First-principles data

Task: estimate the PBEsol, harmonic result for CaZn2Si2 (space group I4/mmm).
Answer: lowest optical phonon at Γ (negative if imaginary) by PBEsol -36 cm⁻¹, highest phonon at Γ without the LO shift by PBEsol 462 cm⁻¹, lowest phonon among the waves that double the cell (negative if imaginary) by PBEsol 47 cm⁻¹, most imaginary phonon (negative, or 0 if there is none) by PBEsol -36 cm⁻¹ and top of the phonon spectrum by PBEsol 462 cm⁻¹

Q: What does r2SCAN with independent particles and HSE06's gap, where absorption reaches 1 per μm give for orthorhombic BrOSc (space group Pmmn) (remark: by direct transitions alone, 0.33 eV above the indirect gap)?
A: The photon energy at which absorption reaches 1 per μm is 5.12 eV.

Task: estimate the r2SCAN+rVV10 result for tetragonal tantalum thallium phosphide TaTlP<sub>2</sub> (space group I4/mcm).
Answer: calculated band gap 0.0 eV

Q: What does BEEF-vdW give for tetragonal barium molybdenum osmium phosphide BaMoOsP<sub>2</sub> (space group I-4m2)?
A: The magnetic moment is 0.0 μB per atom.